LDA predicts that Ti8Mo2CuNi (I4/mmm) has a mean density of states in a window of roughly ±0.4 eV centred on EF of 1.447 states/eV per atom.
GLLB-SC gives zinc selenide (ZnSe) a theoretical minimum direct energy gap of 2.289 eV. Measurements on it find a band gap of 2.67 eV (300 K, direct).
PET-MAD-S 1.6 (machine-learned potential) predicts that cubic ZrCu2Sn (Fm-3m) has a min. optical phonon freq. at Γ (imag. as negative) of 128.5 cm⁻¹.
TM predicts that tetragonal TaTi2InB (P4/mmm) has an enthalpy of formation of -0.32 eV per atom.
r²SCAN gives orthorhombic YWO4 (Cmmm) (remark: doubtful) a min. optical phonon freq. at Γ (imag. as negative) of 19.48 cm⁻¹.
GGA-PBEsol gives trigonal Ga3PAs2 (P3m1) ([0001] axis strained uniaxially by +0.5%) an E(ε) − E(0) of 0.173 meV atom⁻¹ and a uniaxial stress (tension positive) of 0.706 GPa.
PET-OMat-S (machine-learned potential) predicts that tetragonal CoNiAg (I4mm) has a min. optical phonon freq. at Γ (imag. as negative) of 111.8 cm⁻¹.
GGA-PBEsol predicts that Zn3Al5 (Cmmm) (remark: without LO-TO splitting) has a highest Γ-point phonon frequency of 309 cm⁻¹.
MACE-MPA-0 (machine-learned potential) gives tetragonal LaHgPO (P4/nmm) a min. optical phonon freq. at Γ (imag. as negative) of 33.83 cm⁻¹.
GGA-PBEsol gives tetragonal YGe2NbO8 (I-4m2) an εs of 16.7.
PBEsol+DMFT predicts that orthorhombic BaMnO2 (Cmcm) has a largest local d moment surviving at long times in the paramagnet of 4.715 μB and a largest instantaneous d-shell magnetic moment of 4.745 μB.
r²SCAN gives Ca3SiO (Imma) (-3.6% uniaxial strain along [010], other dimensions held) (remark: without LO-TO splitting) a highest Γ-point phonon frequency of 464 cm⁻¹.